First-principles data

| formula | system | method | remark | result |
|---|---|---|---|---|
| Ge(100)-2×1 with the dangling bond of every dimer atom saturated by one H | etch step (*Ge)2(*GeH)GeH + HCl(g) → (*Ge)(*GeH)GeHCl + *GeH (HCl breaking the Ge-Ge back bond), 1.28 nm² surface cell | HSE06-D3(BJ)//r²SCAN+rVV10 | r2SCAN+rVV10 missed its lab check on barriers; a lower path may exist | energy barrier from the adsorbed reactants to the transition state 1.48 eV; E(TS) − E(separated reactants) 1.23 eV; back-reaction barrier 1.07 eV; largest energy rise from any state to a later one on the reaction profile (overall barrier) 1.48 eV |
| amorphous SiO2 with 4.1 OH per nm² | reaction Ru(acac)2(CO)2 → Ru(acac)2(CO)* + CO (Ru(acac)2(CO)2 = bis(acetylacetonato)dicarbonylruthenium) at a full inhibitor layer of (dimethylamino)trimethylsilane (bound by SiMe3(NMe2) + H* → SiC3H9* + C2H7N; 2.8 per nm²), less one molecule per cell,, 1.45 nm² cell | HSE06-D3(BJ)//r²SCAN+rVV10 | not checked against measurements; an unconfirmed saddle; crowded by its periodic images; one patch of a glass that a learned potential made; the slab has a lower form | E_a from the adsorbed state 1.96 eV |
| Si0.5Ge0.5(100)-(2×1), with one H on each dimer atom | etch step (*Ge)(*GeH)(*Si)Si(OH) + H2O(g) → (*Ge)(*GeH)Si(OH)2 + *SiH (H2O breaking the Si-Si back bond), at the Si that starts bonded to O at 1.66, Si at 2.36, Ge at 2.40 and Ge at 2.47 Å, whose 2.36 Å bond breaks, 1.22 nm² cell | rev-vdW-DF2//r²SCAN+rVV10 | r2SCAN+rVV10 missed its lab check on barriers; one random arrangement of the alloy | energy barrier from the adsorbed reactants to the transition state 1.54 eV; E(TS) − E(separated reactants) 1.05 eV; back-reaction barrier 1.47 eV |
| bare Ru(0001) surface | reaction AlCl3 → AlCl2* + Cl*, 1.01 nm² supercell | optB88-vdW//r²SCAN+rVV10 | r2SCAN+rVV10 missed its lab check on barriers | E_a from the adsorbed state 0.05 eV; apparent barrier (transition state vs. separated reactants) -2.21 eV |
| Si(100)-2×1 with the dangling bond of every dimer atom saturated by one Cl | etch step (*Si)2(*SiCl)SiCl + HCl(g) → (*Si)2SiCl2 + *SiHCl (HCl breaking the Si-Si dimer bond; doped with P; P in place of a subsurface Si, two bonds from the site), 1.18 nm² surface cell | r²SCAN+rVV10 | this method missed its lab check on barriers; a state is metallic, and so sensitive to the k-mesh; for very heavy doping, and the dopant's effect is uncertain by about 0.1 eV | energy barrier from the adsorbed reactants to the transition state 1.67 eV; E(TS) − E(separated reactants) 1.51 eV; back-reaction barrier 1.54 eV; largest energy rise from any state to a later one on the reaction profile (overall barrier) 1.67 eV |
| hydroxylated HfO₂ (monoclinic) (1̄11), 2.3 terminal + 2.3 bridging OH/nm^2 | reaction O-H* + O-Hf(NEt2)3* → (O)2Hf(NEt2)2* + HNEt2 (later ligand exchange; following O-H* + Hf(NEt2)4 → O-Hf(NEt2)3* + HNEt2; the grafted Hf is bonded to two O of the surface), 1.31 nm² surface cell | ωB97M-V//r²SCAN+rVV10 | r2SCAN+rVV10 missed its lab check on barriers; a higher saddle may lie on the way | E_act 0.84 eV; E_b,rev referenced to the adsorbed products 0.52 eV; overall energy barrier including desorption (largest rise from any state to a later one) 1.43 eV |
| stepped (0001) surface of 4H-SiC (bilayer step height), all other surface sites capped by H | reaction Cl* + H* → HCl(g) (recombinative desorption) at an atom of a step's edge and a top atom bonded to it (C-Cl and Si-H), 2.62 nm² surface cell | RPBE//r²SCAN+rVV10 | r2SCAN+rVV10 missed its lab check on barriers; a higher saddle may lie on the way; a lower path may exist; other bonds change too; the saddle covers only part of the step; the surface rearranged as it relaxed | E_act 2.32 eV; overall energy barrier including desorption (largest rise from any state to a later one) 3.37 eV |
| amorphous Al₂O₃ with 7.2×10¹⁴ OH/cm² | reaction O-H* + AlMe2(OiPr) → O-AlMe(OiPr)* + CH4 (AlMe2(OiPr) = isopropoxodimethylaluminium), 1.11 nm² supercell | optB88-vdW//r²SCAN+rVV10 | r2SCAN+rVV10 missed its lab check on barriers; includes a surface proton's move; one patch of a glass that a learned potential made; the slab has a lower form | E_a from the adsorbed state 0.77 eV |
| amorphous InGaZnO4 with 6.9 OH per nm² | reaction O-AlCl2* + H2O → O-AlCl(OH)* + HCl (co-reactant's ligand exchange; following O-H* + AlCl3 → O-AlCl2* + HCl; the grafted Al is bonded to one O and one OH of the surface), 1.16 nm² cell | r²SCAN+rVV10 | this method missed its lab check on barriers; a higher saddle may lie on the way; one patch of a glass that a learned potential made; the barrier may be largely the molecule's release from another site | activation barrier from the adsorbed state 0.89 eV; apparent activation energy (TS relative to the separated reactants) -0.09 eV; E_b,rev referenced to the adsorbed products 0.05 eV; overall energy barrier including desorption (largest rise from any state to a later one) 1.38 eV |
| Cu₂O(100) surface bearing 5.6 bridging OH groups per nm², representing the native oxide of copper | reaction Mo(MeCp)(CO)2(NO) → C8H6MoNO3* + H* (by C-H scission; Mo(MeCp)(CO)2(NO) = dicarbonyl(methylcyclopentadienyl)(nitrosyl)molybdenum), 1.43 nm² supercell | HSE06-D3(BJ)//r²SCAN+rVV10 | r2SCAN+rVV10 missed its lab check on barriers; a lower path may exist | E_a from the adsorbed state 1.92 eV; apparent barrier (transition state vs. separated reactants) 0.89 eV |
| model native oxide of W: a-WO₃, 4.1 OH nm⁻² | reaction O-H* + Ru(EtCp)2 → O-Ru(EtCp)* + EtCpH (Ru(EtCp)2 = bis(ethylcyclopentadienyl)ruthenium) at a full inhibitor layer of acetic acid (bound by AcOH + OH* → C2H3O2* + H2O; 3.4 per nm²), less one molecule per cell,, 1.46 nm² supercell | r²SCAN+rVV10 | not checked against measurements; from a constrained structure, not a true saddle; its electronic state is in doubt; one patch of a glass that a learned potential made | E_a from the adsorbed state 1.38 eV |
| amorphous Si₃N₄ with 4.3×10¹⁴ cm⁻² NH₂ and 4.3×10¹⁴ cm⁻² NH | reaction C6H4N3* + H2O → benzotriazole + OH* at a full inhibitor layer of benzotriazole (bound by benzotriazole + NH2* → C6H4N3* + NH3; 3.4 per nm²), 1.16 nm² supercell | optB88-vdW//r²SCAN+rVV10 | r2SCAN+rVV10 missed its lab check on layers' densities and losses; its edge-sharing tetrahedra may be unusually reactive; one patch of a glass that a learned potential made; the saddle covers only part of the step; the slab has a lower form; the top comes before the co-reactant splits | E_a from the adsorbed state 1.74 eV; apparent barrier (transition state vs. separated reactants) 1.09 eV |
| bare Cu(111) surface | reaction hexyne → C6H9* + H* (by C-H scission; hexyne = 3-hexyne), 0.88 nm² supercell | optB88-vdW//r²SCAN+rVV10 | r2SCAN+rVV10 missed its lab check on barriers | E_a from the adsorbed state 1.30 eV; apparent barrier (transition state vs. separated reactants) -0.06 eV |
| clean silicon (001) surface with a 2×1 reconstruction | reaction N (adatom) + Si (top layer) → N (top layer) + Si (adatom) (an adatom's exchange into the top layer), 2.36 nm² surface cell | RPBE//r²SCAN+rVV10 | not checked against measurements; a bare dimer is flat rather than buckled in some state; its electronic state is in doubt | E_act 0.93 eV; reverse barrier height E_b,rev 0.35 eV |
| H-covered Si0.25Ge0.75(001)-2×1 | reaction H* + H* → H2(g) (recombinative desorption) at neighbouring atoms of two dimers in one row (Si-H and Si-H), 2.51 nm² cell | r²SCAN+rVV10 | this method missed its lab check on barriers; one random arrangement of the alloy | E_act 2.38 eV; E_b,rev referenced to the adsorbed products 0.09 eV; overall energy barrier including desorption (largest rise from any state to a later one) 2.38 eV |
| amorphous Ta2O5 with 4.7 OH per nm² | reaction C5H13O2Si* + H2 → C5H14O2Si + H* at a full inhibitor layer of trimethoxy(propyl)silane (bound by Si(nPr)(OMe)3 + H* → SiC5H13O2* + CH4O; 1.6 per nm²), 1.27 nm² cell | ωB97M-V//r²SCAN+rVV10 | r2SCAN+rVV10 missed its lab check on layers' densities and losses; one patch of a glass that a learned potential made; the slab has a lower form | E_a from the adsorbed state 2.56 eV; apparent barrier (transition state vs. separated reactants) 2.48 eV; reaction energy to the adsorbed products, relative to the separated reactants 1.33 eV; ΔE_rxn (separated reactants → separated products) 2.59 eV; energy required to desorb the gaseous product 1.26 eV |
| Al(111) with a terrace Br density of 0.9 per nm² | etch step *AlBr2 + *Br → AlBr3(g) (the Al is an adatom, and takes Br from the terrace), 1.10 nm² surface cell | r²SCAN+rVV10 | not checked against measurements | E_TS − E_IS 0.07 eV; reverse barrier height referenced to the adsorbed products 0.33 eV; overall barrier including desorption (largest rise from any state to a later one) 1.36 eV |
| bare WC(0001), ending in W | reaction [C6H5N]H* + Ru(EtCp)2 → [C6H5N]Ru(EtCp)* + EtCpH (Ru(EtCp)2 = bis(ethylcyclopentadienyl)ruthenium) at a full inhibitor layer of aniline (bound by aniline → C6H6N* + ½ H2; 3.4 per nm²), 0.88 nm² cell | rev-vdW-DF2//r²SCAN+rVV10 | not checked against measurements; crowded by its periodic images | E_a from the adsorbed state 2.07 eV |
| bare Co(0001) | etch step CH3F(g) → CH3 (on 3 Co) + F (on 3 Co) (CH3F breaking its C-F bond), 0.84 nm² cell | RPBE//r²SCAN+rVV10 | not checked against measurements | intrinsic activation energy (relative to the adsorbed reactant) 1.12 eV; energy of the transition state relative to the isolated reactants 1.33 eV; transition-state energy relative to the final state, E_TS − E_FS 1.89 eV; effective activation energy E_a,eff (largest uphill climb from any state to a later one) 1.33 eV |
| F-covered monoclinic ZrO₂(1̄11), 18.0 F atoms/nm² | ligand transfer F* + HI → I* + HF, which hands I to a top Zr atom (originally bonded to 5 F and 3 O), 1.33 nm² surface cell | HSE06-D3(BJ)//r²SCAN+rVV10 | r2SCAN+rVV10 missed its lab check on barriers; a lower path may exist; the starting site has a lower form; the surface is metastable, as it has a lower form | intrinsic activation energy (relative to the adsorbed reactant) 0.88 eV; energy of the transition state relative to the isolated reactants 0.41 eV; reverse barrier height referenced to the adsorbed products 0.38 eV; overall barrier including desorption (largest rise from any state to a later one) 0.88 eV |
| a-SiBCN (8 at.% H, Si₂₈B₂₄N₅₄C₈H₁₀ supercell) | reaction B-C + H2O → B-OH + H-C of one molecule with one B-C bond, via the lowest-energy TS located among the bonds studied | rev-vdW-DF2 on r²SCAN+rVV10 geometries | barely checked against measurements; the glass is a bond-switching model; this glass's gap and easiest reactions may be those of defects; probably about 0.2 eV too low, to judge by coupled cluster on molecules; the molecule may have easier ways to react | E_act with respect to the molecule's most favorable state next to the bond 1.01 eV |